First-principles data

Compound  Space group  Method  Cell volume per atom [Å³ per atom]
Na2SnF6  P-31m  HSE06  13.8